Calculations on ZrGeSi₄N₈ (Pm) (-1.2% biaxial strain in the (001) plane) with DFT-PBE yield a strain energy Es of 3.766 meV/atom and a mean in-plane stress (negative in compression) of -4.088 GPa.
With DFT-PBE, we obtain for Co12Zn2Sb3P4 (P-6) a largest local magnetic moment (spin contribution) of 0.340 μ_B.
With DFT-PBEsol, we obtain for VMo₃C₂ (Pc) a minimum distance from Mo to its nearest neighbors of 2.075 Å and a longest Mo–neighbour distance in the first coordination sphere of 2.123 Å.
With MACE-MPA-0 (machine-learned potential), we obtain for CsPbBr₃ (Pm-3m) (on the lattice of CsPbI3) a G_Hill of 4.78 GPa, an aggregate Young's modulus Y (VRH) of 11.49 GPa, an elastic stiffness c11 of 12.92 GPa, an elastic stiffness c12 of 3.16 GPa, an elastic stiffness c44 of 4.71 GPa and a ν_VRH of 0.201. Experiment gives unstrained CsPbBr3 (Pnma) a Young's modulus of 15.8 GPa.
With DFT-PBE, we obtain for PtNiGeSi (Pm) (-0.5% biaxial strain in the (010) plane) an atomic volume of 15 Å³/atom.
Calculations on TaCrN₂ (P-3m1) with DFT-PBEsol yield a net magnetization of 0.0 μB per atom.
With r2SCAN+rVV10, we obtain for La2ZnTi3O10 (I-4m2) (at 4 GPa) a theoretical electronic band gap of 2.5 eV.
With PET-OMat-S (machine-learned potential), we obtain for an isolated sheet of ordered GeS₀.₅Se₀.₅ a lowest ω_opt(Γ) (< 0 if imaginary) of 74.67 cm⁻¹.
Calculations on ordered Ga₀.₈₇₅Al₀.₁₂₅Sb (Pmm2) (-1.6% biaxial strain in the (001) plane) with DFT-PBEsol yield a strain energy Es of 4.191 meV/atom and a mean in-plane stress (negative in compression) of -1.430 GPa.
With PET-OMat-S (machine-learned potential), we obtain for La₂Pd₄Ga₃Al₃ (P6/mmm) a lowest ω_opt(Γ) (< 0 if imaginary) of 53.10 cm⁻¹.
Calculations on NaLaZr₂O₆ (I-42m) with RPBE (remark: doubtful: it includes the strain energy of another functional's geometry) yield an E_f of -3.0 eV per atom.
With DFT-PBE, we obtain for ordered Zr₀.₅Ti₀.₅O₂ (Cmmm) a harmonic mean of the directional hole effective masses of 2.113 m0.
With DFT-PBE, we obtain for V₉Tc₄P (P6₃/mmc) a net magnetization of 0.0 μB per atom.
Calculations on marcasite-type RuTe₂ (+2.4% uniaxial strain along [100]) with DFT-PBE (remark: doubtful) yield a strain energy Es of 5.142 meV/atom.
With DFT (LDA), we obtain for InGa5P3As3 (Cm) (-2.25% biaxial strain in the (001) plane, other dimensions held) a theoretical electronic band gap of 0.7 eV.
Calculations on hcp Ru (at 6 GPa) with EAM (force field) yield a lowest ω_opt(Γ) (< 0 if imaginary) of 149.1 cm⁻¹.
Calculations on Ti₃Si₃N₈ (P-6) with MACE-MPA-0 (machine-learned potential) yield an E_f of -1.1 eV per atom.
With SevenNet-0 (machine-learned potential), we obtain for ScInSiGeO₇ (P1) (+1.2% biaxial strain in the (001) plane) an atomic volume of 13 Å³/atom.
With rev-vdW-DF2, we obtain for TiPdSi4 (F222) (at 20 GPa) a DOS within ~0.2 eV of EF of 0.528 states/eV per atom.
Calculations on PtNi₂Cu₄ (R3m) (+1% uniaxial strain along [0001]) with EAM (force field) yield an atomic volume of 12 Å³/atom.
Calculations on ordered Ge₂.₅Si₀.₅N₄ (R-3m) with HSE06@PBE yield a theoretical electronic band gap of 3.4 eV.
With DFT-PBEsol, we obtain for GeVCSn (P-4m2) (on the lattice of GeSiCSn) a net magnetization of 0.1 μB per atom.
With vdW-DF-C09, we obtain for IrCo₂Ga₃ (P4/mmm) a net magnetization of 0.1 μB per atom.
With PET-OMAD-S (machine-learned potential), we obtain for GaAlO₃ (R3c) (+0.75% biaxial strain in the (10-10) plane) an atomic volume of 9 Å³/atom.
Calculations on CuBiNF (P3m1) with optB88-vdW yield a harmonic mean of the directional hole effective masses of 2.384 m0.
Calculations on jadeite (NaAlSi2O6) (C2/c) (+1.5% biaxial strain in the (001) plane) with DFT (r2SCAN) yield a longest Si–neighbour distance in the first coordination sphere of 1.647 Å and an out-of-plane strain ε⊥ for the (001) orientation of -0.721 %.
Calculations on CoNi2Al3 (P4/mmm) with WC yield a DOS within ~0.4 eV of EF of 0.487 states/eV per atom, a degree of spin polarisation around EF of 5.63 % and a largest local magnetic moment (spin contribution) of 0.325 μ_B.
Calculations on IrPtGeSi (Pm) (+3.6% biaxial strain in the (001) plane) with PET-OMAD-S (machine-learned potential) yield a strain energy Es of 32.65 meV/atom and a mean in-plane stress (negative in compression) of 9.013 GPa.
With DFT-PBE, we obtain for Ca₂FeTaO₆ (P4/mmm) an E_f of -2.5 eV per atom.
With Stillinger-Weber (force field), we obtain for ordered Hg₀.₂₅Zn₀.₇₅S (P3m1) (+1.5% biaxial strain in the (0001) plane) a strain energy Es of 3.792 meV/atom and a mean in-plane stress (negative in compression) of 1.976 GPa.
Calculations on gamma-MoC (at 3 GPa) with PET-OMat-S (machine-learned potential) (remark: without LO-TO splitting) yield a highest phonon wavenumber at q = 0 (without LO–TO splitting) of 594 cm⁻¹.
Calculations on TiSiO₄ (C2) with DFT-PBE yield a mean Ti-site bond distance (CN = 4) of 1.815 Å.